Calculated properties

formula	symmetry	theory	result
LaTeBr	Pnma	hybrid DFT (HSE06)	calculated least direct gap 3.06 eV
Bi1 Cs1 Mg1	P63/mmc, no. 194	hybrid DFT (HSE06)	calculated least direct gap 0.70 eV
Al4 Cd1 Hg1 Te8	C2, no. 5	hybrid DFT (HSE06)	calculated least direct gap 2.09 eV
thortveitite-type Sc2Ge2O7	C2/m	hybrid DFT (HSE06)	calculated least direct gap 6.36 eV; calculated band gap with spin-orbit coupling 6.33 eV